[DFT (r2SCAN)] substitutional K on the Ta site in amorphous Ta39Al14N47, arithmetic mean over sites (remark: not checked against measurements; a learned potential made the glass; other atoms move most in some hops; some hops don't start from their lowest state; some hops differ from the host atom's; only 2 sites gave a value; sites were chosen for an easy hop of the host's atom): vacancy-hop activation energy relative to Ta self-diffusion (migration barrier difference minus binding energy) = -0.72 eV